Computed values

DFT (r2SCAN) predicts that SrF2 (strontium fluoride) (space group P-62m) has an rms thermal displacement of Sr atoms parallel to c at 298 K of 0.090 Å, a u_rms,⊥c(Sr, 298 K) of 0.085 Å, an rms thermal displacement of F atoms parallel to c at 298 K of 0.106 Å and a u_rms,⊥c(F, 298 K) of 0.107 Å.